Computed values

1. orthorhombic BiLaSr (Imm2): SevenNet-0 (machine-learned potential) shear modulus (Hill average) 11.42 GPa, Young's modulus (Hill average) 30.84 GPa, highest zone-centre vibration of the computed cell 111.3 cm⁻¹, energy of mixing from Sr2Bi and La2Bi in the I4/mmm structure 62.31 meV/atom, Poisson's ratio (Hill average) 0.350, longitudinal speed of sound in a polycrystal 2.764 km/s